[r2SCAN meta-GGA] amorphous oxide of In and Ga in the atomic ratio 3:1, O atom (bonded to 3 In; to 4 In without the defect; 2.77 Å from the defect) at an O vacancy holding one H (charge +1; as H on metal; the missing O was bonded to 4 In; nearest metals In at 1.9 Å, In at 2.3 Å, In at 2.6 Å, In at 2.8 Å and In at 3.3 Å) (remark: not checked against measurements; a learned potential made the glass; without the cell's charged background, about 0.2 eV higher per unit of positive charge; with the core hole its sign may differ): initial-state O 1s core-level shift (CLS) from the mean O binding energy in the defect-free film = -0.62 eV, initial-state O 1s core-level binding energy shift relative to the same atom in the defect-free structure = -0.17 eV
[HSE06+D3(BJ)//r²SCAN+rVV10] Pd6 cluster on freestanding monolayer MoS2 with one in 16 top S atoms missing, lowest-energy structure found, unreacted with the surface (remark: the same calculation in r2SCAN+rVV10 missed its lab check; each separated part has a vacancy of its own): cluster binding energy per atom vs. separated adatoms on the surface (positive = bound) = -1.35 eV, E_frag (4 + 2 atoms, fragments adsorbed) = -0.79 eV